Al$_5$MnZr (P4/mmm, tetragonal); r2SCAN meta-GGA; Curie-Weiss temperature θ$_{CW}$ 159 K
CoZrHf (Ima2, orthorhombic); r2SCAN meta-GGA; Curie-Weiss temperature θ$_{CW}$ -56 K
europium disilicide (P6/mmm, hexagonal); r2SCAN+U; Curie-Weiss temperature θ$_{CW}$ -68 K
ThMnSe$_3$ (Cmcm, orthorhombic); r2SCAN meta-GGA; Curie-Weiss temperature θ$_{CW}$ -123 K
PtIrVNb (Pmmm, orthorhombic); r2SCAN meta-GGA; Curie-Weiss temperature θ$_{CW}$ -291 K
LiMn3Cl8 (C2/m); r2SCAN meta-GGA; Curie-Weiss temperature θ$_{CW}$ 29 K
Bi2Fe2O7 (Fd-3m); r2SCAN meta-GGA; Curie-Weiss temperature θ$_{CW}$ -48 K
SrMnN2 (P21/c); r2SCAN meta-GGA; Curie-Weiss temperature θ$_{CW}$ 68 K
VNb$_6$Ti (Cmmm, orthorhombic); r2SCAN meta-GGA; Curie-Weiss temperature θ$_{CW}$ 229 K
Al$_2$Eu$_3$P$_4$ (C2/c, monoclinic); r2SCAN+U; Curie-Weiss temperature θ$_{CW}$ 31 K
AlNiPt$_2$ (Fm$\bar{3}$m, cubic); r2SCAN meta-GGA; Curie-Weiss temperature θ$_{CW}$ 43 K
CoBi$_2$O$_5$ (C2/c, monoclinic); r2SCAN meta-GGA; Curie-Weiss temperature θ$_{CW}$ -134 K
In$_2$Ti (P4/mmm, tetragonal); r2SCAN meta-GGA; Curie-Weiss temperature θ$_{CW}$ 271 K
MgEuBaSb$_2$ (Cmc2$_1$, orthorhombic); r2SCAN+U; Curie-Weiss temperature θ$_{CW}$ 1.3 K
TiMn$_7$Ca$_5$Sr$_3$O$_{24}$ (Cm, monoclinic); r2SCAN meta-GGA; Curie-Weiss temperature θ$_{CW}$ -251 K
V$_4$CrS$_8$ (P6$_3$/mmc, hexagonal); r2SCAN meta-GGA; Curie-Weiss temperature θ$_{CW}$ -114 K
EuLiP$_3$O$_9$ (P$\bar{1}$, triclinic); r2SCAN+U; Curie-Weiss temperature θ$_{CW}$ -0.091 K
Ti4Pd2Zn (R-3m); r2SCAN meta-GGA; Curie-Weiss temperature θ$_{CW}$ 310 K
Eu$_2$Si (Pnma, orthorhombic); r2SCAN+U; Curie-Weiss temperature θ$_{CW}$ -34 K
AlNiY$_3$S$_7$ (P6$_3$, hexagonal); r2SCAN meta-GGA; Curie-Weiss temperature θ$_{CW}$ -116 K
CoRbO$_2$ (I$\bar{4}$2d, tetragonal); r2SCAN meta-GGA; Curie-Weiss temperature θ$_{CW}$ -1000 K
PtNiCa$_2$O$_6$ (C2/m, monoclinic); r2SCAN meta-GGA; Curie-Weiss temperature θ$_{CW}$ -108 K
Ga$_4$V$_2$Nb (I4/mmm, tetragonal); r2SCAN meta-GGA (remark: The state that began with all its spins parallel has lost its moments, and lies 128 meV per spin above this order in r2SCAN, which is far less than parallel spins do in the model. So its spins don't follow the model, and none of these values can be relied on); Curie-Weiss temperature θ$_{CW}$ -646 K
CrMn$_5$O$_8$ (C2/m, monoclinic); r2SCAN meta-GGA; Curie-Weiss temperature θ$_{CW}$ -311 K